DFT results

DD-PBE0 on r2SCAN geometries gives an extra Cu atom in amorphous TiO2 (Fermi level at mid-gap) (remark: not checked against measurements; a learned potential made the glass) a most stable charge state of 2 e. LAK on r2SCAN geometries predicts that a Ga atom (bonded to 4 O; 3.15 Å from the defect) at an O vacancy holding two H (charge +2; as one H on metal and a hydroxyl; the missing O was bonded to 2 In and 1 Zn; nearest metals In at 2.0 Å, Zn at 2.5 Å, Zn at 2.8 Å, Zn at 3.7 Å and Ga at 4.0 Å) in amorphous InGaZnO4 of low density (4.75 g/cm³) (remark: such values missed their lab check; a learned potential made the glass; includes a lasting rearrangement of the glass) has a quadrupole coupling C_Q of ⁷¹Ga of 18.3 MHz. PBEsol + Boltzmann transport with a constant mean free path predicts that tetragonal TiBe<sub>12</sub> in I4/mmm, no. 139 (structure optimized with r2SCAN) (remark: the same calculation in r2SCAN missed its lab check; so anisotropic that a polycrystal's value can lie far from the mean) has an ordinary weak-field Hall coefficient at 295 K (negative if electron-like) (field along a) of 1.23 ×10⁻¹⁰ m³/C, an ordinary weak-field Hall coefficient at 295 K (negative if electron-like) (field along c) of 6.08 ×10⁻¹⁰ m³/C and an ordinary weak-field Hall coefficient at 295 K (negative if electron-like) (averaged over directions) of 2.85 ×10⁻¹⁰ m³/C. LAK on r2SCAN geometries gives an O atom (bonded to 1 In and 3 Zn; 3.24 Å from the defect) at interstitial H (charge -1; as a hydroxyl; nearest metals Zn at 2.2 Å, Zn at 2.4 Å, In at 2.6 Å, In at 2.6 Å and In at 2.7 Å) in amorphous In-Zn-O with In:Zn = 1:1 (remark: such values missed their lab check; a learned potential made the glass; metals trap two of the electrons, and in HSE06 such forms are almost never as stable as charge +1; includes a lasting rearrangement of the glass) a quadrupole coupling C_Q of ¹⁷O of 2.25 MHz. HSE06-D3(BJ)//r2SCAN+rVV10 with a CCSD(T) cluster correction predicts that the reaction SiH3CH3(g) → SiH2CH3* + H* (dissociative adsorption) at the two atoms of the upper terrace's last dimer (bare Si and bare Si) on otherwise H-terminated Si(001)-(2×1) with rebonded SB steps (4.73 nm² slab cell) (remark: not checked against measurements) has an adsorption energy before reaction (negative if bound) of -0.20 eV and a reaction energy (from the separated reactants to the product) of -2.22 eV. r2SCAN-D4//ωB97X-D3(BJ) predicts that the gas-phase ion-pair formation e⁻ + MnMe(CO)2 → MnMe(CO)⁻ + CO⁺ + e⁻ (remark: not checked against measurements) has a thermochemical threshold energy at 0 K of 14.01 eV. LAK + Boltzmann transport with a constant mean free path predicts that Li2Rh3B2 in Pbam (r2SCAN structure, axes c < a < b) (remark: not checked against measurements) has a transverse orbital magnetoresistance Δρ/ρ (averaged over three axes, with field times mean free path at 100 T nm) of 1.3 %, a transverse orbital magnetoresistance Δρ/ρ (averaged over three axes, with field times mean free path at 1000 T nm) of 34 %, a longitudinal orbital magnetoresistance Δρ/ρ (averaged over three axes, with field times mean free path at 100 T nm) of 0.35 % and a longitudinal orbital magnetoresistance Δρ/ρ (averaged over three axes, with field times mean free path at 1000 T nm) of 8.6 %. r2SCAN+rVV10 gives NbCl5 adsorbed on fluorinated monoclinic HfO2(-111), with 18.3 F per nm² (coverage 0.76 per nm², intact) (remark: partly dissociated, with a bond stretched by over 18%; the surface is metastable, as it has a lower form; a bond of the surface opens) a net Bader charge on the adsorbate of 0.17 e and a vacuum level shift on adsorption of -1.09 eV.